| Compound | Space group | System | Method | Result |
|---|---|---|---|---|
| rhombohedral F48Hf8SrZn7 | R-3 | no spin | PBE0 | density 4.61 g cm⁻³ |
| triclinic GePd4 | P-1 | - | PBEsol | density 11.36 g cm⁻³; decomposition energy (negative if stable) 22 meV atom⁻¹; density of states at the Fermi level 0.52 per eV per atom |
| Mg24ZnNi7O32 | Pm-3m | - | r2SCAN+U | density 4.41 g cm⁻³; decomposition energy (negative if stable) 3 meV atom⁻¹ |
| orthorhombic CSeTi3 | Cmcm | - | r2SCAN | density 5.64 g cm⁻³; decomposition energy (negative if stable) -20 meV atom⁻¹; cohesive energy 5.86 eV per atom; density of states at the Fermi level 0.43 per eV per atom |
| tetragonal Co4CuTi3 | P4/mmm | - | r2SCAN | density 7.22 g cm⁻³; decomposition energy (negative if stable) 33 meV atom⁻¹; cohesive energy 4.88 eV per atom; density of states at the Fermi level 0.43 per eV per atom |
| trigonal O9Ru2Sr4 | P321 | - | r2SCAN | density 5.30 g cm⁻³; decomposition energy (negative if stable) -50 meV atom⁻¹; cohesive energy 5.34 eV per atom |
| hexagonal Al2Fe3Th | P6/mmm | - | r2SCAN | density 7.64 g cm⁻³; decomposition energy (negative if stable) 54 meV atom⁻¹; cohesive energy 4.72 eV per atom; density of states at the Fermi level 0.68 per eV per atom |
| monoclinic As3SbTe6 | P21/m | - | r2SCAN+rVV10 | density 5.90 g cm⁻³; decomposition energy (negative if stable) 31 meV atom⁻¹; cohesive energy 2.71 eV per atom |
| perovskite O3RhSc | - | - | r2SCAN | density 6.27 g cm⁻³; decomposition energy (negative if stable) 22 meV atom⁻¹; cohesive energy 5.95 eV per atom |
| PrAg2Zn3 | P6/mmm | - | r2SCAN | density 8.15 g cm⁻³; decomposition energy (negative if stable) -1 meV atom⁻¹; density of states at the Fermi level 0.44 per eV per atom |
| hexagonal CrN3Sr3 | P63/m | - | r2SCAN | density 4.33 g cm⁻³; decomposition energy (negative if stable) -44 meV atom⁻¹; cohesive energy 4.30 eV per atom; density of states at the Fermi level 0.12 per eV per atom |
| triclinic AgAs24N8Sn15Zn16 | P1 | - | r2SCAN | density 5.83 g cm⁻³; decomposition energy (negative if stable) 123 meV atom⁻¹; cohesive energy 2.94 eV per atom; density of states at the Fermi level 0.00 per eV per atom |
| Ca(SH)Br | P63mc | - | r2SCAN+rVV10 | density 2.61 g cm⁻³; decomposition energy (negative if stable) 29 meV atom⁻¹; cohesive energy 3.79 eV per atom |
| monoclinic GaK3Te3 | P21/c | - | r2SCAN+rVV10 | density 3.67 g cm⁻³; decomposition energy (negative if stable) 5 meV atom⁻¹; cohesive energy 2.93 eV per atom |
| PrNiIn4 | Cmcm | - | r2SCAN+rVV10 | density 8.20 g cm⁻³; decomposition energy (negative if stable) -6 meV atom⁻¹; density of states at the Fermi level 0.36 per eV per atom |
| monoclinic Ga10Ge2O19 | Pm | - | r2SCAN | density 4.88 g cm⁻³; decomposition energy (negative if stable) 59 meV atom⁻¹; cohesive energy 4.88 eV per atom |